DFT results

α-quartz SiO2 (space group P3_221), H-Ga pair (H_i–Ga_Si), charge 0, atom: Ga with 4 O at 1.77 to 1.99 Å, part of the defect; r²SCAN; Bader charge of Ga (ground state): 1.99 e
the reactant complex of the gas-phase ligand exchange ScCl3 + AlH(CH3)2 → ScHCl2 + Al(CH3)2Cl, singlet; ωB97X-D3(BJ); entropy at 298 K and 1 bar relative to the separated reactants: -177.6 J/(mol K); Sc-C distance (additional bond between the two reactants): 2.26 Å; Sc-C Mayer bond order (additional bond between the two reactants): 0.58; total Hirshfeld charge on the first reactant's atoms: -0.05 e
fcc Ir(100) with 7.6 F atoms per nm², deposited at random and annealed, mean of 2 samples, 118 Å² surface cell; r²SCAN (remark: not checked against measurements); fraction of reflected electrons that keep their in-plane wavevector: 0.40; fraction of electrons reflected into another band: 0.43
a-InGaZnO4 (cooling rate 3 K/ps), O atom (bonded to 2 In and 1 Ga at 1.80 to 2.31 Å), defect-free, quenched sample 1; HSE06 on r2SCAN geometries (remark: such values missed their lab check; a learned potential made the glass); quadrupole coupling C_Q of ¹⁷O: 3.77 MHz
In-Ga-Zn oxide (amorphous, 2:3:1 metal atomic ratio), O atom (neighbours Ga at 1.86 Å (which has 4 O), Ga at 1.91 Å (3 O), In at 2.09 Å (6 O); 3.94 Å from the defect) at an O vacancy holding one H (charge 0; as H on metal; the missing O was bonded to 1 In, 1 Ga and 1 Zn; nearest metals In at 1.9 Å, Zn at 2.1 Å, Ga at 2.3 Å, In at 3.3 Å and In at 3.4 Å); HSE06 on r2SCAN geometries (remark: not checked against measurements; a learned potential made the glass; it may ionize in a larger cell; this form is never the stable one in HSE06); isotropic ¹⁷O hyperfine coupling: -59.0 MHz; principal ¹⁷O hyperfine value (smallest in size): -49.9 MHz; principal ¹⁷O hyperfine value (middle in size): -50.3 MHz; principal ¹⁷O hyperfine value (largest in size): -76.7 MHz
amorphous Al2O3 bearing 7.2 fluorine atoms per square nanometer, O atom (bonded to C) of intact adsorbed CO, coverage 0.90 per nm²; r2SCAN ΔSCF on r2SCAN+rVV10 geometries (remark: not checked against measurements; one small patch, and a learned potential made the glass; the surface is metastable, as it has a lower form; less sure, as electrons probably drifted into a level that the hole pulls down); core-level O 1s binding-energy shift (relative to O bonded to C in gaseous CO): 0.14 eV; final-state (screening) part of the O 1s shift (relative to O bonded to C in gaseous CO): -2.15 eV
Hf_Mo with an adjacent Se vacancy in freestanding single-layer 2H-MoSe2; rev-vdW-DF2 (remark: a lower bound, as the guest's own compounds aren't counted; not checked against measurements); formation energy when neutral (Mo-rich, with Hf from hcp Hf): 1.22 eV; formation energy when neutral (Se-rich, with Hf from hcp Hf): 0.30 eV
beta-Si3N4 (space group P63/m), As on Si's site, net spin 0 μB at charge -1 and 1 μB at charge -2; HSE06 (remark: it has rearranged away from the named sites; one charge is never the lowest (negative U); such energies were too low in their lab check); vertical photoionization energy (electron release from charge -2): 2.50 eV; vertical emission energy if radiative (hole capture at charge -2): 3.27 eV
bare Ru(0001), reaction RuO4 → RuO3* + O* at a full inhibitor layer of trimethylamine (bound by NMe3 → C3H8N* + ½ H2; 3.2 per nm²), less one molecule per cell,, 1.57 nm² cell; r2SCAN+rVV10 (remark: an unconfirmed saddle); Bader charge of the reacting O atom at the transition state: -0.99 e
dissociation of ScOCl into ScO and Cl in the gas phase; r2SCAN-D4//ωB97X-D3(BJ) (remark: not checked against measurements); bond dissociation energy at 0 K: 4.84 eV
Ti at the Σ17 (530)/[001] STGB of body-centered cubic Mo, one solute atom per 0.87 nm²; PBEsol (remark: only its sign in r2SCAN was checked against measurements); Rice-Wang change in the work of separation per solute atom (negative if embrittling) (solute at its most stable site on either fracture surface): -0.41 eV
Hf(HN(CH3)2)(N(CH3)2)3(NH) adsorbed on Hf/N-terminated HfN(100); optB88-vdW//rev-vdW-DF2 (remark: the same calculation in rev-vdW-DF2 missed its lab check; the program warned about an electronic state); formation energy (against Hf(s), CH4(g), NH3(g) and H2(g)): 0.12 eV